{"compound": "orthorhombic Fe5Si3", "space_group": "Cmmm", "method": "DFT-LDA", "heat of formation [eV/atom]": -0.58, "measured": "Fe5Si3 (P63/mcm): formation enthalpy = -245 kJ/mol, or -0.317 eV/atom (298 K)"}
{"compound": "orthorhombic In2Ga3As2Sb3", "space_group": "Imm2", "method": "MACE-MPA-0 (machine-learned potential)", "heat of formation [eV/atom]": -0.18}
{"compound": "tetragonal Hf2CoNi3Si4", "space_group": "P-4m2", "method": "r²SCAN", "heat of formation [eV/atom]": -0.75}
{"compound": "Sc3PdO", "space_group": "Cmcm", "method": "optPBE-vdW", "remark": "doubtful: it includes the strain energy of another functional's geometry", "heat of formation [eV/atom]": -1.67}
{"compound": "TiCu5", "space_group": "F-43m", "method": "DFT-LDA", "heat of formation [eV/atom]": -0.01}
{"compound": "orthorhombic Y3Al2N5", "space_group": "Immm", "method": "GGA-PBEsol", "heat of formation [eV/atom]": -1.32}
{"compound": "monoclinic W2ReS4Se2", "space_group": "Cm", "method": "r2SCAN+D3(BJ)", "heat of formation [eV/atom]": -0.68}
{"compound": "orthorhombic Hf5ZrGa2O2", "space_group": "Amm2", "method": "HSE", "heat of formation [eV/atom]": -1.32}